DFT results

With r²SCAN, we obtain for the Sc8CoNi2 (100) surface (C2/m) (terminated by half a layer of Co, with Sc beneath) a direction-averaged surface stress (tensile positive) of 1.6 N/m.
With r²SCAN+rVV10, we obtain for the (110) surface of YbPo (Fm-3m) (ending in half a plane of YbPo over YbPo) a direction-averaged surface stress (tensile positive) of 0.4 N/m.
Calculations on the Ca4(CN2)N2 (102) surface (Pnma) (terminated by N (out of CaN2), with C (out of CaC), Ca (out of CaC), CaN, CaCN2, CaN (out of CaN2) and N beneath) with r²SCAN yield a direction-averaged surface stress (tensile positive) of 0.4 N/m.
Calculations on the (100) facet of magnesium hydroxyfluoride (Mg(OH)F) (Pnma) (F-terminated, with Mg beneath) with r²SCAN yield a direction-averaged surface stress (tensile positive) of 0.5 N/m.
With r²SCAN, we obtain for the Ce2NiGa10 (107) surface (I4/mmm) (Ga-terminated, with 2 Ga beneath) a direction-averaged surface stress (tensile positive) of 2.0 N/m.
With r²SCAN, we obtain for the (100) surface of CoPt8 (I4/mmm) (ending in 3 Pt over CoPt2) a direction-averaged surface stress (tensile positive) of 3.0 N/m.
Calculations on the SrRhIrGa2 (001) surface (I-4m2) (terminated by half a layer of Sr, with Ga beneath) with r²SCAN yield a direction-averaged surface stress (tensile positive) of 0.7 N/m.
With r²SCAN+rVV10, we obtain for the rock-salt mercuric telluride (110) surface (Fm-3m) (terminated by half a layer of HgTe, with HgTe beneath) a direction-averaged surface stress (tensile positive) of 0.7 N/m.
Calculations on the Mg2In3Sn3 (112) surface (Pmmm) (Mg2In3Sn3-terminated, with Mg2In3Sn3 beneath) with r²SCAN yield a direction-averaged surface stress (tensile positive) of 1.0 N/m.
Calculations on the (001) facet of SrMnO(BO3) (Pnma) (B-terminated, with 2 O beneath) with r²SCAN+U yield a direction-averaged surface stress (tensile positive) of 0.4 N/m.
Calculations on the (001) surface of BaCuO2(O2) (P-1) (ending in O over BaO) with r²SCAN yield a direction-averaged surface stress (tensile positive) of 0.4 N/m.
With r²SCAN+rVV10, we obtain for the (011) facet of IST (In3SbTe2) (Immm) (terminated by half a layer of In, with Te, In and Sb beneath) a direction-averaged surface stress (tensile positive) of 0.8 N/m.
With r²SCAN, we obtain for the La6N3SeS2 (11-2) surface (C2/m) (terminated by 3 La, with N3SeS2 beneath) a direction-averaged surface stress (tensile positive) of 1.4 N/m.
Calculations on the NaCu4Sb2 (10-11) surface (R-3m) (Cu-terminated, with Sb beneath) with r²SCAN yield a direction-averaged surface stress (tensile positive) of 1.2 N/m.
Calculations on the (011) facet of dimolybdenum nitride (Mo2N) (Pmmn) (terminated by N (out of MoN), with Mo (out of MoN) and Mo beneath) with r²SCAN yield a direction-averaged surface stress (tensile positive) of 1.2 N/m.
Calculations on the (001) surface of BaRh2P2 (I4/mmm) (ending in half a plane of Ba over P) with r²SCAN yield a direction-averaged surface stress (tensile positive) of 0.9 N/m.
Calculations on the BaB2S4 (010) surface (Cc) (S-terminated, with Ba beneath) with r²SCAN yield a direction-averaged surface stress (tensile positive) of 0.2 N/m.
With r²SCAN, we obtain for the (10-1) surface of Zr4Co2In4Sn (P2/m) (ending in In over In) a direction-averaged surface stress (tensile positive) of 1.4 N/m.
Calculations on the YbPdPb (10-10) surface (P-62m) (terminated by half a layer of YbPdPb, with Pb beneath) with r²SCAN yield a direction-averaged surface stress (tensile positive) of 0.7 N/m.
With r²SCAN, we obtain for the LaFeSi (001) surface (P4/nmm) (La-terminated, with Si beneath) a direction-averaged surface stress (tensile positive) of 0.9 N/m.
Calculations on the (100) surface of Cs2NaYCl6 (Fm-3m) (ending in half a plane of Cs2Cl2 over NaYCl4) with r²SCAN+rVV10 yield a direction-averaged surface stress (tensile positive) of 0.1 N/m.
With r²SCAN, we obtain for the (001) surface of BaNi2Si2 (Cmcm) (ending in half a plane of Ba over Si) a direction-averaged surface stress (tensile positive) of 0.3 N/m.
Calculations on the SrPb (010) surface (Cmcm) (Sr-terminated, with Pb beneath) with r²SCAN yield a direction-averaged surface stress (tensile positive) of 0.4 N/m.
Calculations on the V3B2 (100) surface (P4/mbm) (terminated by half a layer of V, with B beneath) with r²SCAN yield a direction-averaged surface stress (tensile positive) of 2.6 N/m.